Formula; Case; Theory; Remark; Result
gas-phase reaction SnH2(NHMe2) → SnH2 + HNMe2; -; r²SCAN-D4//PBE0-D3(BJ); not checked against measurements; bond dissociation enthalpy at 298 K 111.5 kJ/mol
In-Ga-Zn oxide (amorphous, 1:1:2 metal atomic ratio); In atom (bonded to 5 O at 2.05 to 2.20 Å), defect-free, quenched sample 1; r²SCAN; "such values missed their lab check, which had only other elements; a learned potential made the glass"; "quadrupole coupling C_Q of ¹¹⁵In 102 MHz; field-gradient asymmetry η 0.49"
1.3×10²¹ cm⁻³ Al-doped SiC (polytype 4H, P63mc, Si-site dopant fraction 2.78%); periodic array of neutral dopants, site beside 4 C (hexagonal), at the undoped r2SCAN lattice, site symmetry 3m, no spin-orbit coupling; TASK on r²SCAN geometries; "not checked against measurements; another form is close in energy, and other methods may prefer it"; Fermi level below the valence band edge (undoped host with as many holes in jellium) 0.203 eV
gaseous Zr(NMe2)2(OH)2; name: bis(dimethylamido)dihydroxozirconium; PBE0-D3(BJ)//ωB97X-D3(BJ); not checked against measurements; "vertical ionization energy 7.51 eV; adiabatic ionization energy 6.82 eV"
hydroxylated monoclinic HfO2(-111) with 2.3 terminal and 2.3 bridging OH/nm²; reaction O-H* + Hf(MeCp)2Me(OMe) → O-Hf(MeCp)2Me* + MeOH (first ligand exchange), 1.31 nm² cell; r²SCAN+rVV10; not checked against measurements; "adsorption energy before reaction (negative if bound) -1.59 eV; reaction energy (from the separated reactants to the separated products) -1.01 eV; reaction energy (from the separated reactants to the adsorbed products, before desorption) -1.31 eV; desorption energy of the gaseous product 0.29 eV"
surface-hydroxylated (0001) α-Al2O3 (areal density of bridging OH = 15.3 nm⁻²); "surface O atom (bonded to H and Al, and to Al of the adsorbate; donating 2 H bonds to O; 0.2 Å above the adsorbate-free surface's top heavy atom) beside the adsorbed product of the step O-H* + O-AlMe2* → (O)2AlMe* + CH4 (earlier: AlMe3 monomer binds at O-H and loses Me as CH4), coverage 0.73 per nm²"; r²SCAN+rVV10; the product may have lower forms; "bond length O-H 0.98 Å; bond length O-Al 1.87 Å; bond length O-Al (to the adsorbate) 1.87 Å; shortest hydrogen-bond length from H to its acceptor (donated to O) 2.06 Å"
non-crystalline TiO2 with 4.1 surface OH groups per square nanometer; "reaction O-[C5H13O2Si]* + MoCl5 → O-MoCl4* + [C5H13O2Si]Cl at a full inhibitor layer of trimethoxy(propyl)silane (bound by Si(nPr)(OMe)3 + H* → SiC5H13O2* + CH4O; 2.0 per nm²), 1.46 nm² cell"; r²SCAN+rVV10; "an unconfirmed saddle; one patch of a glass that a learned potential made"; "reacting Si-Cl distance at the transition state 2.43 Å; reacting Mo-O distance at the transition state 1.97 Å; reacting Si-O distance at the transition state 1.86 Å; reacting Mo-Cl distance at the transition state 2.49 Å"
amorphous In-Zn-O with In:Zn = 1:1; "O atom (bonded to 4 Zn; 3.24 Å from the defect) at interstitial H (charge +1; as a hydroxyl; nearest metals Zn at 2.3 Å, Zn at 2.5 Å, In at 2.6 Å, Zn at 2.9 Å and In at 2.9 Å)"; r²SCAN; "not checked against measurements; a learned potential made the glass; without the cell's charged background, about 0.2 eV higher per unit of positive charge; with the core hole its sign may differ"; "initial-state O 1s binding-energy shift (relative to its element's mean in the defect-free film) -0.21 eV; initial-state O 1s binding-energy shift (relative to the same atom without the defect) 0.07 eV"